| Formula | Case | Functional | ΔHf (EF = E_VBM + Eg/2) [eV] |
|---|---|---|---|
| phenacite-type germanium(IV) nitride | H_i defect, growth conditions giving the lowest defect formation energy | r²SCAN with HSE06 band edges | 0.67 |